Calculated properties

Q: What does r2SCAN+rVV10 give for the (10-10) face of Cu4Zn3Al2 intermetallic in No. 164 (thickness t = 7.2 Å)?
A: The calculated VBM–CBM gap is 0.00 eV.

Task: estimate the HSE06 result for ordered In0.75Al0.25N in No. 166.
Answer: calculated VBM–CBM gap 1.89 eV